First-principles data

- 6H-Ba4Ta2O9 (P6_3/m), neutral Ba vacancy (V_Ba) (site 3 of 3), 30-atom simulation cell: DFT (LDA) net spin moment of the cell 2 μB, largest spin moment on one atom 0.135 μB
- Hg4ZnSe5(11-20) slab (R3m), 4.3 Å thick layer: RPBE (remark: doubtful: it includes the strain energy of another functional's geometry) surface energy 0.11 J/m2
- HfSe2 (C2/m): PBE+D3(BJ) volume 24.2 Å³/atom
- V2O5, film with its surfaces parallel to the (010) planes, roughly 12 Å in thickness, outermost O sites occupied by S: r2SCAN+rVV10 electron affinity 5.67 eV
- bulk Janus 3R-MoSSe, isolated sheet, N = 4 layers: PBE+D2 (remark: doubtful) work function 5.74 eV
- Al4P2AsSb (R3m), (11-20) surface, 6.1 Å film: hybrid DFT (HSE06) ionization potential 5.56 eV
- WZ AlAs: PBE0@PBE calculated widest gap near the Fermi level 3.028 eV, calculated gap between filled and empty levels 3.028 eV [experiment: AlAs (F-43m): band gap = 2.16 eV (298 K)]
- NaLaZn4P4 (P2/m): DFT (PBEsol) volume 19.1 Å³/atom